Calculated properties

An Au interstitial in cubic Dy₂O₃ was studied in DD-RSH-CAM, where its distance from the Au atom to its nearest neighbour, O (charge +5) equals 1.99 Å, its distance from the Au atom to its nearest neighbour, O (charge +4) equals 2.01 Å, its distance from the Au atom to its nearest neighbour, O (charge +3) equals 2.01 Å, its distance from the Au atom to its nearest neighbour, O (charge +2) equals 2.19 Å, its distance from the Au atom to its nearest neighbour, O (charge +1) equals 1.99 Å and its distance from the Au atom to its nearest neighbour, O (charge -1) equals 2.40 Å.